Computed values

At the HSE12s level, a substitutional Sc impurity at the Mo site (6-fold site) in tetragonal Mo3B2 in No. 127 (substituted fraction x = 1/18) shows a density of states within about 0.4 eV of the Fermi energy of 0.366 states/eV per atom.

According to DFT-PBEsol, a substitutional Mn impurity at the Ni site in tetrataenite (NiFe) (substituted fraction x = 1/16) (remark: doubtful) has a density of states within about 0.4 eV of the Fermi energy of 0.861 states/eV per atom, a spin polarisation in the vicinity of the Fermi level of -16.91 %, a total spin magnetic moment of the cell of 45.61 Bohr magnetons and a largest on-site spin moment of 2.604 Bohr magnetons.

At the SG4 level, tetragonal BaNb4O6 in No. 123 shows a density of states within about 0.4 eV of the Fermi energy of 0.268 states/eV per atom.

At the DFT (r2SCAN) level, a neutral native S interstitial in monoclinic Y6BS5 in No. 12 (36 atoms per supercell) shows a density of states within about 0.4 eV of the Fermi energy of 0.319 states/eV per atom.

At the DFT (r2SCAN) level, tetragonal BaTeSe2 in No. 99 shows a density of states within about 0.4 eV of the Fermi energy of 0.206 states/eV per atom.

According to rVV10, a neutral S vacancy (site 1 of 3) in monoclinic Zr2S3Te in No. 12 (36 atoms per supercell) has a density of states within about 0.4 eV of the Fermi energy of 0.360 states/eV per atom.

According to hybrid DFT (HSE06), a neutral Ni vacancy (5-fold site) in tetragonal Ni4GeSi in No. 99 (24 atoms per supercell) has a density of states within about 0.4 eV of the Fermi energy of 0.210 states/eV per atom.

At the DFT-PBEsol level, tetragonal AuCu2Al3 in No. 123 shows a density of states within about 0.4 eV of the Fermi energy of 0.257 states/eV per atom.